r²SCAN+rVV10 predicts that a 3-atom Ru cluster adsorbed on Cl-passivated Si(100)-2×1, one Cl bonded to every dimer atom (putative global minimum, including any reaction with the surface) (remark: this method missed its lab check; may include a change of the surface itself; an atom lies within the surface; it reacts with the surface, and a lower structure may well be missing) has an E_form per atom (vs. bulk metal) of 1.04 eV. rev-vdW-DF2 gives a 2-atom Fe cluster on β-Si3N4(10-10) with 4.5 NH2 and 4.5 NH per nm² (most stable structure located, not reacted with the substrate) (remark: the same calculation in r2SCAN+rVV10 missed its lab check; the flat form isn't level) an E_form per atom (vs. bulk metal) of 2.96 eV and an E_bind per atom, free-atom reference (positive = stable) of 2.07 eV. GGA-PBEsol gives a 5-atom Ir cluster on the bare m-ZrO2(-111) surface (most stable structure located, not reacted with the substrate) (remark: the same calculation in r2SCAN+rVV10 missed its lab check) an E_form per atom (vs. bulk metal) of 2.55 eV and an E_bind per atom, free-atom reference (positive = stable) of 5.83 eV. rev-vdW-DF2 predicts that Nb_6 on ML 1T-PtSe2 (most stable structure located, not reacted with the substrate) (remark: the same calculation in r2SCAN+rVV10 missed its lab check; a much lower form may have been missed; a larger cell may hold a lower, longer shape; rests on an intact structure that is metastable against reacting with the surface; the flat form isn't level) has an E_form per atom (vs. bulk metal) of 1.99 eV and an energy cost of dividing into two surface-bound clusters with 3 and 3 atoms of 2.30 eV. r²SCAN+rVV10 gives palladium cluster containing 5 atoms, supported on rhodium(111) (most stable structure located, not reacted with the substrate) (remark: this method missed its lab check; the program warned about an electronic state; the slab's magnetism may be an artefact; this method wrongly makes the bulk metal magnetic) an E_form per atom (vs. bulk metal) of 0.33 eV. GGA-PBEsol predicts that a supported Ru_5 cluster on a single layer of MoTe2 (most stable structure located, not reacted with the substrate) (remark: the same calculation in r2SCAN+rVV10 missed its lab check; rests on an intact structure that is metastable against reacting with the surface) has an E_form per atom (vs. bulk metal) of 2.82 eV, an E_bind per atom, free-atom reference (positive = stable) of 4.95 eV and an energy cost of dividing into two surface-bound clusters with 3 and 2 atoms of 3.85 eV. r²SCAN+rVV10 predicts that Pd_2 on Mo(110)-(2×1)-O (0.5 ML, threefold hollow sites) (putative global minimum, including any reaction with the surface) (remark: this method missed its lab check; may include a change of the surface itself; it reacts with the surface, and a lower structure may well be missing; this method wrongly makes the bulk metal magnetic) has an E_form per atom (vs. bulk metal) of 0.28 eV.